First-principles data

Rh interstitial in hydrogenated amorphous silicon carbonitride (a-SiCN:H, 21 at.% H), charge q = +2, EF − E_VBM = Eg/2, mean of the per-cell minimum-energy sites | DFT (r2SCAN) (remark: not checked against measurements; the glass is a bond-switching model; the guest binds to a flaw of the glass in some cells; the glass settled further in some cells; charge or spin leaves the guest in some cells) | solution energy relative to bulk Rh: 2.50 eV | dissolution energy with respect to a free Rh atom: -2.91 eV
WN [Pm-3m], rhodium incorporated on the tungsten sublattice, Δμi ≤ 0 and vacancy E_f ≥ 0 as the only bounds on the rich limits, no limits from other compounds | RPBE on r²SCAN geometries (remark: not checked against measurements) | defect formation energy of dissolved Rh, W-rich chemical potentials, bulk Rh reference: 2.04 eV | defect formation energy of dissolved Rh, N-rich chemical potentials, bulk Rh reference: 1.56 eV
Mo2C [Pbcn], nitrogen in an interstitial position, minimum-energy configuration, N_C plus kicked-out C, N coordination 6 Mo + 1 C, off-lattice host C, μ_N from NH3 (reactant) and H2 (product) | DFT (r2SCAN) (remark: not checked against measurements; the lowest interstitial has a host atom off its site, which may take a high barrier to reach; in the undisturbed crystal it would dissolve less, bind to vacancies more strongly and perhaps move faster) | energy of solution ΔE_sol (ZPE not included): 1.62 eV | dissolution energy including zero-point vibrational energy: 1.20 eV
Ni2Al3 [P-3m1], calcium incorporated on the aluminum sublattice, most favorable crystallographically distinct site, rich conditions limited only by the pure elements or spontaneous vacancies, no other intermetallics or compounds included | PBEsol on r²SCAN geometries (remark: not checked against measurements) | defect formation energy of dissolved Ca, Ni-rich chemical potentials, bulk Ca reference: 1.34 eV | defect formation energy of dissolved Ca, Al-rich chemical potentials, bulk Ca reference: 2.38 eV
NbB2 [P6/mmm], tantalum incorporated on the niobium sublattice | DFT (r2SCAN) (remark: not checked against measurements; the ideal crystal is unstable in this method) | solution energy of Ta relative to bulk Ta and bulk Nb: 0.19 eV
Ni3Si [Pm-3m], potassium incorporated on the nickel sublattice | RPBE on r²SCAN geometries (remark: not checked against measurements) | solution energy of K relative to bulk K and bulk Ni: 6.60 eV
Ta [Im-3m], vacancy-trapped sulfur, vacancy creation plus S insertion beside 5 Ta, H2S dissociating to supply S and give off H2 | DFT (r2SCAN) (remark: not checked against measurements) | energy of solution ΔE_sol (ZPE not included): 0.29 eV | dissolution energy including zero-point vibrational energy: 0.19 eV
interstitial Ta in organosilicate glass (SiCOH) with a CH3/Si ratio of 2/3, charge q = +2, EF − E_VBM = Eg/2, mean of the per-cell minimum-energy sites | DD-PBE0 on r²SCAN geometries (remark: not checked against measurements; the glass is a bond-switching model) | dissolution energy with respect to a free Ta atom: -3.10 eV
Mg_i in amorphous CaMgSi2O6, charge state q = 0, lowest-energy site per supercell, averaged over supercells | DFT (r2SCAN) (remark: not checked against measurements; a learned potential made the glass) | solution energy relative to bulk Mg: -0.38 eV | dissolution energy with respect to a free Mg atom: -2.09 eV
an extra Sn atom in amorphous SiBCN with 8% H, charge 0, mean over cells' lowest sites | DD-PBE0 on r²SCAN geometries (remark: not checked against measurements; the glass is a bond-switching model; the guest binds to a flaw of the glass in some cells; the glass settled further in some cells) | dissolution energy with respect to a free Sn atom: -2.75 eV
Ta_i in amorphous Ti38B25N37, relaxed from the largest voids, site-averaged | RPBE on r²SCAN geometries (remark: not checked against measurements; a learned potential made the glass; the glass settled further at some sites) | solution energy relative to bulk Ta: -0.09 eV
NbC [Fm-3m], indium incorporated on the niobium sublattice, Δμi ≤ 0 and vacancy E_f ≥ 0 as the only bounds on the rich limits, no limits from other compounds | DFT (r2SCAN) (remark: not checked against measurements) | defect formation energy of dissolved In, Nb-rich chemical potentials, bulk In reference: 3.59 eV | defect formation energy of dissolved In, C-rich chemical potentials, bulk In reference: 3.52 eV
Nb4N3 [I4/mmm], scandium incorporated on the niobium sublattice, most favorable crystallographically distinct site, rich conditions limited only by the pure elements or spontaneous vacancies, no other intermetallics or compounds included | PBEsol on r²SCAN geometries (remark: not checked against measurements) | defect formation energy of dissolved Sc, Nb-rich chemical potentials, bulk Sc reference: -1.53 eV | defect formation energy of dissolved Sc, N-rich chemical potentials, bulk Sc reference: -3.57 eV
V2N [P-31m], platinum incorporated on the nitrogen sublattice, lowest-energy inequivalent site | PBEsol on r²SCAN geometries (remark: not checked against measurements) | Pt impurity formation energy, referenced to bulk Pt and N2: 6.76 eV
Ta2AlC [P63/mmc], rhodium incorporated on the tantalum sublattice | optB86b-vdW on r²SCAN geometries (remark: not checked against measurements) | solution energy of Rh relative to bulk Rh and bulk Ta: 1.57 eV
K_i in amorphous WSi2, relaxed from the largest voids, site-averaged | RPBE on r²SCAN geometries (remark: not checked against measurements; a learned potential made the glass) | solution energy relative to bulk K: 3.11 eV